DFT results

Formula  System  Functional  Remark  Result
homogeneous gas reaction WO2Cl2 + NH3 → W(NH2O)(OH)Cl2 (addition route)  -  r2SCAN-D4//ωB97X-D3(BJ)  not checked against measurements; DFT didn't confirm the whole path; part of the path wasn't followed, so the barrier may be higher; strong spin-orbit coupling is left out  singlet TS enthalpy at 298 K with respect to the isolated reactants (step 2 of 2) 398.8 kJ/mol
bimolecular gas-phase exchange IrF6 + BH3 → IrHF5 + BH2F  -  CCSD(T)//ωB97X-D3(BJ)  not checked against measurements; DFT didn't confirm the whole path; strong spin-orbit coupling is left out; its basis overbinds saddles with such heavy atoms, so the barrier is probably too low  transition-state enthalpy at 298 K (relative to the separated reactants, quartet path, step 2 of 2) -35.4 kJ/mol
the gas-phase ligand exchange Ru(EtCp)2 + AlH3 → RuH(EtCp) + AlH2(EtCp)  -  r2SCAN-D4//ωB97X-D3(BJ)  not checked against measurements  singlet TS enthalpy at 298 K with respect to the isolated reactants (step 1 of 2) 49.4 kJ/mol
the gas-phase ligand exchange VOCl3 + BH3 → VH(O)Cl2 + BH2Cl  -  PBE0-D3(BJ)//ωB97X-D3(BJ)  not checked against measurements  singlet TS enthalpy at 298 K with respect to the isolated reactants (step 1 of 2) -25.2 kJ/mol
the gas-phase addition MoO2Cl2 + HCHO → Mo(HCOO)(OH)Cl2  -  PW6B95-D3(BJ)//ωB97X-D3(BJ)  not checked against measurements  singlet TS enthalpy at 298 K with respect to the isolated reactants (step 2 of 2) 185.7 kJ/mol
gas-phase reaction WCl5 + Si(NH2)4 → W(NHSi(NH2)3)Cl4 + HCl  second reactant: a molecular model of an amino group; surface modeled: silicon nitride  PW6B95-D3(BJ)//ωB97X-D3(BJ) (ωB97X-V for some structures)  not checked against measurements; another of the model's groups binds in the highest saddle, which may lie too low; a far lower saddle may exist; strong spin-orbit coupling is left out  transition-state enthalpy at 298 K (relative to the separated reactants, doublet path, step 1 of 2) -19.4 kJ/mol
the gas-phase ligand exchange MoOCl4 + AlH(CH3)2 → MoH(O)Cl3 + Al(CH3)2Cl  -  ωB97M-V//ωB97X-D3(BJ)  not checked against measurements; a lower saddle may exist  singlet TS enthalpy at 298 K with respect to the isolated reactants (step 2 of 2) -109.9 kJ/mol
vapor-phase SiH2 insertion into a bond of HfF4 producing Hf(SiH2F)F3  -  PW6B95-D3(BJ)//ωB97X-D3(BJ)  the same calculation in ωB97M-V missed its lab check on activation energies  singlet TS enthalpy at 298 K with respect to the isolated reactants (step 2 of 2) -114.2 kJ/mol
gas-phase ligand-exchange pathway from Co(acac)2 + AlH3 to CoH(acac) + AlH2(acac)  acac: acetylacetonate  PBE0-D3(BJ)//ωB97X-D3(BJ)  not checked against measurements; one step's saddle wasn't found in DFT  transition-state enthalpy at 298 K (relative to the separated reactants, quartet path, step 2 of 2) -119.0 kJ/mol
reaction CpNi(C3H5)(g) + BH3(g) → CpNiH(g) + BH2CH2CHCH2(g)  -  r2SCAN-D4//ωB97X-D3(BJ)  not checked against measurements  singlet TS enthalpy at 298 K with respect to the isolated reactants (step 1 of 2) 7.7 kJ/mol
the gas-phase ligand exchange MoCl5 + BH3 → MoHCl4 + BH2Cl  -  PBE0-D3(BJ)//ωB97X-D3(BJ)  not checked against measurements  transition-state enthalpy at 298 K (relative to the separated reactants, doublet path, step 2 of 2) -47.6 kJ/mol
oxidative addition Co(CH2CHCH2)(CO)2(g) + H2(g) → CoH2(CH2CHCH2)(CO)2(g)  -  CCSD(T)//ωB97X-D3(BJ)  the same calculation in ωB97M-V missed its lab check on activation energies; a large T1 diagnostic; its basis overbinds saddles with such heavy atoms, so the barrier is probably too low  singlet TS enthalpy at 298 K with respect to the isolated reactants (step 1 of 2) 0.3 kJ/mol
the gas-phase addition MoOCl4 + BCl3 → Mo(BCl2O)Cl5  -  r2SCAN-D4//ωB97X-D3(BJ)  not checked against measurements  singlet TS enthalpy at 298 K with respect to the isolated reactants (step 2 of 2) 18.8 kJ/mol
gas-phase silylation Rh(EtCp)(chd) + SiH4 → Rh(SiH3)(chd) + EtCpH  EtCpH: 1-ethylcyclopentadiene, chd: 1,3-cyclohexadiene  PW6B95-D3(BJ)//ωB97X-D3(BJ)  not checked against measurements; part of the path wasn't followed, so the barrier may be higher  singlet TS enthalpy at 298 K with respect to the isolated reactants (step 2 of 2) 78.6 kJ/mol
bimolecular gas-phase exchange InCl3 + Al(C2H5)3 → In(C2H5)Cl2 + Al(C2H5)2Cl  -  ωB97M-V//ωB97X-D3(BJ)  not checked against measurements; the saddle lies below the separated products; part of the path wasn't followed, so the barrier may be higher  relative enthalpy ΔH of the singlet TS at 298 K (separated reactants as zero) -122.5 kJ/mol
gas-phase silylation reaction PtCl2(CO)2 + SiH2Cl2 → Pt(SiHCl2)Cl(CO)2 + HCl  -  PW6B95-D3(BJ)//ωB97X-D3(BJ)  not checked against measurements; a lower saddle may exist  singlet TS enthalpy at 298 K with respect to the isolated reactants (step 1 of 2) 117.9 kJ/mol